Crystal; Space group; Functional; Surface energy [J/m2]
(11-1)-oriented CeCuSe2 surface; P21/c; r2SCAN meta-GGA; 0.4
(041)-oriented Cu2O5Rb3 surface; Cmcm; r2SCAN+U; 0.2